Computed values

Q: What does PBEsol give for RhNi2Co3 (P4/mmm)?
A: The volume is 11.1 Å³/atom.